First-principles data

one-shot HSE06 on r2SCAN+rVV10 orbitals and geometries predicts that an unsupported (001) nanosheet comprising 6 cationic layers of orthorhombic Pca21-HfO₂ (c as the polar axis, (1×2) cell, adsorbates: 2 OH⁻ (positive face) and 2 H⁺ (negative face), defects per 52 Å² cell: 1 Be_Hf and 1 V_O, dopant site: outermost cation layer at the negative polar face) (remark: the same calculation in r2SCAN+rVV10 missed its lab check; includes a lasting rearrangement of the host; the doped film is only metastable with the dopants in the middle) has a segregation energy from the film's middle (negative if favorable) of -2.024 eV per Be.